Simulation summary

[HSE06 hybrid DFT] TaNbW2Mo8 (P-1): formation energy = -0.1 eV/atom
[HSE06 hybrid DFT] PtNi3Si8 (No. 221): formation energy = -0.4 eV/atom